Calculated properties

rutile tin dioxide (space group No. 136), B_i defect by DFT (r2SCAN) -> Bader charge of the B atom (defect charge +3) 2.41 e
nitrogen-on-oxygen substitutional defect in InGaZnO4 (amorphous), charge +1, as N bonded to an O, with O bonded to Ga at 1.91 Å, In at 2.22 Å, and N bonded to Zn at 1.96 Å, In at 2.12 Å, In at 2.25 Å, In at 2.61 Å by DFT (r2SCAN) (remark: a learned potential made the glass; the holes would rather be in the valence band) -> O-N bond length 1.553 Å, highest harmonic wavenumber of the defect's atoms, with the host held 747 cm-1, Bader charge of that O -0.89 e, Bader charge of that N -0.93 e
beta-silicon nitride, Ge_N defect, charge +2, spin 1/2, on the N site with 3 Si at a mean 1.73 Å, about C1 symmetry, nucleus: Ge with 1 N at 2.07 Å and 3 Si at 2.23 to 2.35 Å, part of the defect and with the most spin by hybrid DFT (HSE06) (remark: this charge is never the stable one; the isotropic part lacks core polarization) -> isotropic ⁷³Ge hyperfine coupling a 28.3 MHz, axial ⁷³Ge hyperfine coupling b (A∥ = a + 2b) -27.1 MHz
hexagonal lanthanum oxide, (H_i + V_O) complex, S = 3/2 center in the -2 charge state, on the O sublattice, 4-fold coordinated by La at 2.39 Å on average, pseudo-C_3v by hybrid DFT (HSE06) (remark: the ground state is unsure) -> net spin on all the H atoms 0.32 electrons, net spin on all the La atoms 1.71 electrons, net spin on all the O atoms 0.97 electrons
rearranged form of fluorinated β-Ga2O3(010), with terminal F and bridging F, in-plane supercell area: 1.37 nm2 by r2SCAN+rVV10 -> highest occupied level of the slab's upper half (relative to vacuum) -9.55 eV, lowest unoccupied level of the slab's upper half (relative to vacuum) -6.12 eV
gaseous Ru(allyl)2 by r2SCAN-D4//PBE0-D3(BJ) (remark: a ground state's spin is unsure) -> energy of the triplet relative to the singlet 5.2 kJ/mol
pre-reaction complex of the gas-phase protolysis RhCl(PF3)2 + HI → RhI(PF3)2 + HCl, in the singlet electronic state by PW6B95-D3(BJ)//ωB97X-D3(BJ) (remark: not checked against measurements) -> enthalpy at 298 K relative to the separated reactants -78.5 kJ/mol
otherwise H-terminated 4H-SiC(000-1) with bilayer steps, reaction CH3* + H* → CH2* + H2(g) (elimination from an adsorbed fragment; the group's H leaves with the other site's H, and its C atom bonds to that site) at an atom of a step's edge and the lower terrace's nearest (Si-CH3 and C-H), 2.62 nm² simulation cell by r2SCAN+rVV10 -> H-H distance at the transition state (a bond that the reaction forms) 0.78 Å, C-C distance at the transition state (a bond that the reaction forms) 3.72 Å, C-H distance at the transition state (a bond that the reaction breaks, shorter of two) 1.89 Å, C-H distance at the transition state (a bond that the reaction breaks, longer of two) 2.12 Å, lower bound on the transition state's imaginary frequency 635 cm-1
α-cristobalite SiO2(101) with 4.9 single Si-OH groups per nm², etch step (*O)SiF3 + HF(g) → *OH + SiF4(g) (HF breaking the last Si-O back bond; once the site has reacted with 2 HF), in-plane supercell area: 1.63 nm2 by transition-state theory on RPBE//r2SCAN+rVV10 (remark: r2SCAN+rVV10 missed its lab check on barriers) -> log10 of the rate of crossing the barrier in s⁻¹ (from the gas at 1 Torr, per free site, 25 °C) -16.0, log10 of the rate of crossing the barrier in s⁻¹ (from the gas at 1 Torr, per free site, 250 °C) -8.3, log10 of the rate of crossing the barrier in s⁻¹ (from the gas at 1 Torr, per free site, 600 °C) -4.1, log10 of the rate constant of crossing the barrier in s⁻¹ (from the adsorbed state, 25 °C) -11.3, log10 of the rate constant of crossing the barrier in s⁻¹ (from the adsorbed state, 250 °C) -1.1, log10 of the rate constant of crossing the barrier in s⁻¹ (from the adsorbed state, 600 °C) 4.3
cleavage of iodine from surface-bound SiH2I, with SiH2 and I both staying adsorbed, on NbSi2(10-12) terminated by silicon by rev-vdW-DF2 (remark: this method missed its lab check; a bond is so stretched that an adsorbate may be little more than its pieces; the saddle has no imaginary mode on a rigid slab) -> activation barrier from the adsorbed reactant 0.00 eV
amorphous TiO2 with 4.1 OH per nm², reaction MoCp2H2 → MoH(C5H5)2* + H* (MoCp2H2 = bis(cyclopentadienyl)dihydridomolybdenum), 1.46 nm² cell, gas at 10 Pa by transition-state theory on HSE06-D3(BJ)//r2SCAN+rVV10 (remark: r2SCAN+rVV10 missed its lab check on sticking probabilities; one patch of a glass that a learned potential made; the product can fall back, so it assumes a further step that takes 1 s; with estimated vibrations) -> log10 of the net rate per site in s⁻¹, ignoring competing reactions (150 °C) -16.1, log10 of the net rate per site in s⁻¹, ignoring competing reactions (250 °C) -13.0, log10 of the net rate per site in s⁻¹, ignoring competing reactions (350 °C) -12.0, log10 of the net rate per site in s⁻¹, ignoring competing reactions (450 °C) -12.0
the transition state for diffusion of F into the Si-terminated Mo3Si(110) surface, 1.5 F atoms/nm², between its most stable site up to 2.15 Å deep and that 2.15 to 4.3 Å deep by rev-vdW-DF2 -> height of F above the clean surface's top atoms -3.63 Å, distance from F to the nearest Si 1.75 Å, distance from F to the nearest Mo 2.08 Å, Bader charge of F -0.95 e